Calculated properties

Q: What does r2SCAN+rVV10 give for Pca2₁ ZrO₂ with 3.12% Zn on cation sites, compensated by vacancies on 1.56% of O sites (zero stress, single Zr₃₁ZnO₆₃ SQS cell, homogeneous polarization switching with polar and spacer layers interchanged) (remark: not checked against measurements)?
A: The activation barrier for ferroelectric switching is 38.9 meV per formula unit, the ΔE between final and initial polarization states, E_final − E_initial, with dopants kept on their original sites is 18.6 meV per formula unit and the ½ΔP on switching, c-axis component is 49.9 μC/cm².

Q: What does r2SCAN give for Y-substituted wurtzite AlN (16.7% cation-site substitution) ((0001) film biaxially strained by 0%, one Al₄₀Y₈N₄₈ SQS, P reversal in 48 f.u., lowest path found, path unconstrained) (remark: not checked against measurements)?
A: The activation barrier for ferroelectric switching is 56.4 meV per formula unit.

Q: What does r2SCAN+rVV10 give for B-substituted wurtzite GaN (8.33% cation-site substitution) ((0001) film biaxially strained by +3%, one Ga₄₄B₄N₄₈ SQS, P reversal in 48 f.u., lowest path found, path unconstrained) (remark: not checked against measurements)?
A: The activation barrier for ferroelectric switching is 99.6 meV per formula unit.

Q: What does r2SCAN give for charge-compensated Y/Ti co-doped polar orthorhombic Hf₀.₅Zr₀.₅O₂ (Pca2_1) with Y on 12.5% and Ti on 6.25% of cation sites and vacancies on 3.12% of O sites (unstressed, one Hf₁₃Zr₁₃Y₄Ti₂O₆₂ SQS, uniform polarization inversion, SA-type oxygen displacement across the cation planes, Pbcm structure on the path) (remark: not checked against measurements)?
A: The activation barrier for ferroelectric switching is 146.7 meV per formula unit, the ΔE between final and initial polarization states, E_final − E_initial, with dopants kept on their original sites is 36.6 meV per formula unit and the ½ΔP on switching, c-axis component is 70.9 μC/cm².

Task: estimate the PBEsol result for Pca2₁ ZrO₂ with 3.12% Mg on cation sites, compensated by vacancies on 1.56% of O sites ((111) film biaxially strained by 0%, one Zr₃₁MgO₆₃ SQS, P reversal in 32 f.u., lowest path found, path unconstrained) (remark: not checked against measurements; its saddle is one of uniform reversal).
Answer: activation barrier for ferroelectric switching 28.0 meV per formula unit

Q: What does PBEsol give for polar orthorhombic (Pca21) ZrO2 with La on 6.25% of the cation sites, Ti on 3.12% of the cation sites and compensating vacancies on 1.56% of the O sites (stress-free, one quasi-random Zr29La2TiO63 cell, uniform polarization reversal through the tetragonal structure) (remark: not checked against measurements)?
A: The activation barrier for ferroelectric switching is 21.5 meV per formula unit, the ΔE between final and initial polarization states, E_final − E_initial, with dopants kept on their original sites is 2.8 meV per formula unit and the ½ΔP on switching, c-axis component is 47.3 μC/cm².

Task: estimate the r2SCAN+rVV10 result for Pca2₁ Hf₀.₅Zr₀.₅O₂ with 6.25% Y on cation sites, compensated by vacancies on 1.56% of O sites ((111) film biaxially strained by -2%, one Hf₁₅Zr₁₅Y₂O₆₃ SQS, P reversal in 32 f.u., lowest path found, path unconstrained) (remark: not checked against measurements).
Answer: activation barrier for ferroelectric switching 33.1 meV per formula unit

Q: What does LDA give for La-substituted wurtzite Al₀.₇₅Sc₀.₂₅N (16.7% cation-site substitution) ((0001) film biaxially strained by -3%, one Al₂₈Sc₁₂La₈N₄₈ SQS, P reversal in 48 f.u., lowest path found, path unconstrained) (remark: not checked against measurements; the path passes a structure below both polar states; the saddle is unconfirmed)?
A: The activation barrier for ferroelectric switching is 19.8 meV per formula unit.

Task: estimate the r2SCAN result for Pca2₁ HfO₂ with 3.12% Mg on cation sites, compensated by vacancies on 1.56% of O sites (Hf₃₁MgO₆₃ SQS (one configuration), (001) film strained biaxially by -2%, collective polarization reversal, o-t-o path) (remark: not checked against measurements).
Answer: activation barrier for ferroelectric switching 71.5 meV per formula unit, ΔE between final and initial polarization states, E_final − E_initial, with dopants kept on their original sites 11.5 meV per formula unit and ½ΔP on switching, c-axis component 54.6 μC/cm²

Task: estimate the r2SCAN result for charge-compensated La/Al co-doped polar orthorhombic Hf₀.₅Zr₀.₅O₂ (Pca2_1) with La on 3.12% and Al on 3.12% of cation sites and vacancies on 1.56% of O sites (unstressed, one Hf₁₅Zr₁₅LaAlO₆₃ SQS, uniform polarization inversion, SA-type oxygen displacement across the cation planes, Pbcm structure on the path) (remark: not checked against measurements).
Answer: activation barrier for ferroelectric switching 151.2 meV per formula unit, ΔE between final and initial polarization states, E_final − E_initial, with dopants kept on their original sites 2.6 meV per formula unit and ½ΔP on switching, c-axis component 68.9 μC/cm²

Task: estimate the r2SCAN+rVV10 result for Ge-substituted wurtzite AlN (cation-site fraction 6.25%) with compensating cation vacancies (cation-site fraction 2.08%) (σ = 0, Al₄₄Ge₃N₄₈ SQS (one configuration), lowest path found for P reversal of 48 f.u., no constraint on the path) (remark: not checked against measurements).
Answer: activation barrier for ferroelectric switching 81.1 meV per formula unit

Q: What does LDA give for Lu-substituted wurtzite Al₀.₈₃Sc₀.₁₇N (8.33% cation-site substitution) (σ = 0, Al₃₆Sc₈Lu₄N₄₈ SQS (one configuration), lowest path found for P reversal of 48 f.u., no constraint on the path) (remark: not checked against measurements)?
A: The activation barrier for ferroelectric switching is 66.4 meV per formula unit.

Task: estimate the r2SCAN+rVV10 result for polar orthorhombic (Pca21) HfO2 with Gd on 12.5% of the cation sites and compensating vacancies on 3.12% of the O sites (stress-free, one quasi-random Hf28Gd4O62 cell, uniform polarization reversal through the tetragonal structure) (remark: not checked against measurements).
Answer: activation barrier for ferroelectric switching 43.4 meV per formula unit, ΔE between final and initial polarization states, E_final − E_initial, with dopants kept on their original sites 40.1 meV per formula unit and ½ΔP on switching, c-axis component 36.9 μC/cm²

Task: estimate the LDA result for charge-compensated La/Ti co-doped polar orthorhombic HfO₂ (Pca2_1) with La on 12.5% and Ti on 6.25% of cation sites and vacancies on 3.12% of O sites (σ = 0, Hf₂₆La₄Ti₂O₆₂ SQS (one configuration), lowest path found for P reversal of 32 f.u., no constraint on the path) (remark: not checked against measurements; the polar phase is strongly distorted; its saddle is one of uniform reversal).
Answer: activation barrier for ferroelectric switching 14.3 meV per formula unit

Task: estimate the HSE06 on r2SCAN+rVV10 geometries result for polar orthorhombic (Pca21) HfO₂ with Al on 12.5% of the cation sites and compensating vacancies on 3.12% of the O sites, with the dopants filling adjacent cation planes in turn, normal to the polar phase's b axis (uniform switching with interconversion of polar and spacer layers, Hf₂₈Al₄O₆₂ supercell, no external stress) (remark: not checked against measurements; includes an atom's hop to another site; may be too low, as this method's own top may lie elsewhere; another path to the same state is lower).
Answer: activation barrier for ferroelectric switching 47.9 meV per formula unit

Q: What does r2SCAN+rVV10 give for Ga,Ta-codoped polar orthorhombic ZrO₂ (Pca2₁) with 3.12% Ga and 3.12% Ta on the cation sites (0 GPa, one Zr₃₀GaTaO₆₄ quasirandom supercell, spatially uniform +P to −P switching, tetragonal pathway) (remark: not checked against measurements)?
A: The activation barrier for ferroelectric switching is 30.0 meV per formula unit, the ΔE between final and initial polarization states, E_final − E_initial, with dopants kept on their original sites is 0.3 meV per formula unit and the ½ΔP on switching, c-axis component is 51.3 μC/cm².

Task: estimate the PBEsol result for Pca2₁ HfO₂ with 6.25% Er on cation sites, compensated by vacancies on 1.56% of O sites (unstressed, one Hf₃₀Er₂O₆₃ SQS, uniform polarization inversion, SA-type oxygen displacement across the cation planes, Pbcm structure on the path) (remark: not checked against measurements).
Answer: activation barrier for ferroelectric switching 165.6 meV per formula unit, ΔE between final and initial polarization states, E_final − E_initial, with dopants kept on their original sites 2.8 meV per formula unit and ½ΔP on switching, c-axis component 67.0 μC/cm²

Q: What does HSE06 on r2SCAN+rVV10 geometries give for polar orthorhombic (Pca21) Hf0.5Zr0.5O2 with Ce on 6.25% of the cation sites ((111) film at -2% biaxial strain, one quasi-random Hf15Zr15Ce2O64 cell, uniform polarization reversal with oxygen crossing the cation planes, through Pbcm) (remark: not checked against measurements)?
A: The activation barrier for ferroelectric switching is 160.1 meV per formula unit.

Q: What does LDA give for Ga-substituted wurtzite Al₀.₇₅Sc₀.₂₅N (8.33% cation-site substitution) (ε = -2% (biaxial), (0001) film, Al₃₂Sc₁₂Ga₄N₄₈ SQS supercell, collective wurtzite-to-wurtzite inversion via the layered-hexagonal geometry) (remark: not checked against measurements)?
A: The activation barrier for ferroelectric switching is 426.2 meV per formula unit and the ΔE between final and initial polarization states, E_final − E_initial, with dopants kept on their original sites is 4.8 meV per formula unit.

Task: estimate the RPA@r2SCAN on r2SCAN+rVV10 geometries result for polar orthorhombic (Pca21) HfO₂ (-3% biaxially strained (001) film, homogeneous polarization reversal by polar/spacer layer interchange) (remark: not checked against measurements).
Answer: activation barrier for ferroelectric switching 85.6 meV per formula unit

Q: What does HSE06 on r2SCAN+rVV10 geometries give for wurtzite AlN co-doped with Mg on 2.08% of cation sites and O on 2.08% of anion sites (zero stress, one Al₄₇MgN₄₇O SQS supercell, coherent switching path through the planar layered-hexagonal structure) (remark: not checked against measurements)?
A: The activation barrier for ferroelectric switching is 211.6 meV per formula unit.

Q: What does HSE06 on r2SCAN+rVV10 geometries give for wurtzite GaN with Lu on 8.33% of the cation sites ((0001) film at 0% biaxial strain, one quasi-random Ga44Lu4N48 cell, lowest unconstrained path found for polarization reversal in 48 formula units) (remark: not checked against measurements)?
A: The activation barrier for ferroelectric switching is 98.3 meV per formula unit.

Task: estimate the LDA result for La-substituted wurtzite Al₀.₆₇Sc₀.₃₃N (8.33% cation-site substitution) (ε = +1% (biaxial), (0001) film, Al₂₈Sc₁₆La₄N₄₈ SQS supercell, collective wurtzite-to-wurtzite inversion via the layered-hexagonal geometry) (remark: not checked against measurements).
Answer: activation barrier for ferroelectric switching 207.4 meV per formula unit, ΔE between final and initial polarization states, E_final − E_initial, with dopants kept on their original sites 12.0 meV per formula unit and ½ΔP on switching, c-axis component 96.4 μC/cm²

Q: What does r2SCAN give for Pca2₁ Hf₀.₅Zr₀.₅O₂ with 6.25% La on cation sites, compensated by vacancies on 1.56% of O sites (Hf₁₅Zr₁₅La₂O₆₃ SQS (one configuration), (111) film strained biaxially by +1%, collective polarization reversal, o-t-o path) (remark: not checked against measurements; the tetragonal structure is no minimum here, so the path may pass by others)?
A: The activation barrier for ferroelectric switching is 57.6 meV per formula unit, the ΔE between final and initial polarization states, E_final − E_initial, with dopants kept on their original sites is 37.8 meV per formula unit and the ½ΔP on switching, c-axis component is 43.1 μC/cm².

Task: estimate the PBEsol result for Pca2₁ ZrO₂ with 3.12% Pb on cation sites, compensated by vacancies on 1.56% of O sites (unstressed, one Zr₃₁PbO₆₃ SQS, uniform polarization inversion, SA-type oxygen displacement across the cation planes, Pbcm structure on the path) (remark: not checked against measurements).
Answer: activation barrier for ferroelectric switching 128.5 meV per formula unit, ΔE between final and initial polarization states, E_final − E_initial, with dopants kept on their original sites 0.0 meV per formula unit and ½ΔP on switching, c-axis component 64.6 μC/cm²

Q: What does r2SCAN give for Ga-substituted wurtzite AlN (33.3% cation-site substitution) (zero stress, one Al₃₂Ga₁₆N₄₈ SQS supercell, coherent switching path through the planar layered-hexagonal structure) (remark: not checked against measurements)?
A: The activation barrier for ferroelectric switching is 357.4 meV per formula unit and the ΔE between final and initial polarization states, E_final − E_initial, with dopants kept on their original sites is 0.0 meV per formula unit.

Task: estimate the PBEsol result for polar orthorhombic (Pca21) ZrO2 with Fe on 6.25% of the cation sites and compensating vacancies on 1.56% of the O sites (stress-free, one quasi-random Zr30Fe2O63 cell, uniform polarization reversal with oxygen crossing the cation planes, through Pbcm) (remark: not checked against measurements).
Answer: activation barrier for ferroelectric switching 117.8 meV per formula unit, ΔE between final and initial polarization states, E_final − E_initial, with dopants kept on their original sites 4.4 meV per formula unit and ½ΔP on switching, c-axis component 67.3 μC/cm²

Q: What does r2SCAN+rVV10 give for polar orthorhombic (Pca21) ZrO2 with Ca on 3.12% of the cation sites and compensating vacancies on 1.56% of the O sites ((001) film at -2% biaxial strain, one quasi-random Zr31CaO63 cell, uniform polarization reversal with the polar and spacer layers swapping roles) (remark: not checked against measurements)?
A: The activation barrier for ferroelectric switching is 46.5 meV per formula unit, the ΔE between final and initial polarization states, E_final − E_initial, with dopants kept on their original sites is 24.1 meV per formula unit and the ½ΔP on switching, c-axis component is 55.1 μC/cm².

Task: estimate the r2SCAN result for polar orthorhombic (Pca21) ZrO2 with Ce on 9.38% of the cation sites (stress-free, one quasi-random Zr29Ce3O64 cell, uniform polarization reversal with oxygen crossing the cation planes, through Pbcm) (remark: not checked against measurements).
Answer: activation barrier for ferroelectric switching 142.1 meV per formula unit, ΔE between final and initial polarization states, E_final − E_initial, with dopants kept on their original sites -0.2 meV per formula unit and ½ΔP on switching, c-axis component 71.1 μC/cm²

Task: estimate the r2SCAN+rVV10 result for Dy-substituted wurtzite AlN (16.7% cation-site substitution) (σ = 0, Al₄₀Dy₈N₄₈ SQS (one configuration), lowest path found for P reversal of 48 f.u., no constraint on the path) (remark: not checked against measurements).
Answer: activation barrier for ferroelectric switching 65.9 meV per formula unit

Task: estimate the HSE06 on r2SCAN+rVV10 geometries result for Pca2₁ Hf₀.₅Zr₀.₅O₂ with 6.25% Ni on cation sites, compensated by vacancies on 3.12% of O sites (unstressed, one Hf₁₅Zr₁₅Ni₂O₆₂ SQS, uniform polarization inversion, SA-type oxygen displacement across the cation planes, Pbcm structure on the path) (remark: not checked against measurements).
Answer: activation barrier for ferroelectric switching 186.9 meV per formula unit

Task: estimate the r2SCAN+rVV10 result for In-substituted wurtzite Al₀.₇₅Sc₀.₂₅N (8.33% cation-site substitution) (σ = 0, Al₃₂Sc₁₂In₄N₄₈ SQS (one configuration), lowest path found for P reversal of 48 f.u., no constraint on the path) (remark: not checked against measurements).
Answer: activation barrier for ferroelectric switching 77.2 meV per formula unit